Calculated properties

- rhombohedral AlBN2 (R3m), uniaxial strain ∥ [0001]: +1%: DFT (PBEsol) volume 8.3 Å^3/atom